| Compound | Space group | Method | Result |
|---|---|---|---|
| MnNaAs2O7 | C2, No. 5 | r2SCAN+U shifted to the HSE06 gap | refractive index n_a at 589 nm 1.91; b-axis refractive index at 589 nm 1.91; refractive index at 589 nm normal to the ab plane 1.95 |
| ScLiK2Cl6 | P21/c, No. 14 | r2SCAN+rVV10 | modulus of the lithium nuclear quadrupole coupling e²Qq/h 0.0070 MHz; frequency of the uppermost Li NQR line 0.0036 MHz; EFG V_zz (Sc) 0.13 ×10²¹ V/m²; η_Q(Sc) 0.91; modulus of the scandium nuclear quadrupole coupling e²Qq/h 0.693 MHz; frequency of the uppermost Sc NQR line 0.135 MHz |
| AuCuNa2Te2 | P-6m2, No. 187 | r2SCAN+rVV10 | Te 5p orbital occupancy per atom 4.9; occupied Te 5p band center relative to the Fermi level -3.51 eV |
| ReAg3I2Br6 | C2/m, No. 12 | r2SCAN+rVV10 | total magnetic moment per atom 0.17 μB/atom |